* K2NiF4-type FeO4Sr2: r2SCAN+rVV10 formation energy from the elements -2.60 eV atom⁻¹
* Hf3GeN (Cmcm): r2SCAN+rVV10 calculated bandgap 0.00 eV